r2SCAN+D3(BJ) predicts that triclinic AuHTe in P-1 has an E_form of 0.01 eV per atom.

LDA gives tetragonal B3CFe4Y4 in I4mm (remark: doubtful: it includes the strain energy of another functional's geometry) an E_form of -0.34 eV per atom.

rev-vdW-DF2 predicts that monoclinic SSe2Sn6Te3 in C2 has an E_form of -0.41 eV per atom.

PET-OMat-S+D3(BJ) (machine-learned potential) gives monoclinic Bi2SeTe2 in Cm an E_form of -0.27 eV per atom. When Bi2SeTe2 (R-3m) is measured, the formation enthalpy is -112 kJ/mol.

PET-OMAD-S (machine-learned potential) predicts that orthorhombic BaCaZnAg intermetallic in Amm2 has an E_form of -0.18 eV per atom.

MACE-MPA-0 (machine-learned potential) gives La2RhSe in P4/mmm an E_form of -1.30 eV per atom.

PBEsol gives orthorhombic BaSn2 intermetallic in Pnma an E_form of -0.61 eV per atom.

r2SCAN+D3(BJ)-ATM predicts that K2Ba2BiSb in P-4m2 has an E_form of -0.93 eV per atom.

r²SCAN predicts that trigonal CN5Nb4Ti2 in P3m1 has an E_form of -1.24 eV per atom.

r2SCAN-L gives orthorhombic ordered Ta1.5Nb0.5CN in Pmm2 (remark: doubtful: it includes the strain energy of another functional's geometry) an E_form of -0.78 eV per atom.

r²SCAN gives In2SnTe in I-42d an E_form of -0.24 eV per atom.

vdW-DF3-opt1 predicts that tetragonal ordered Cd0.8Zn0.2Se0.2Te0.8 in I-4m2 (remark: doubtful: it includes the strain energy of another functional's geometry) has an E_form of -0.39 eV per atom.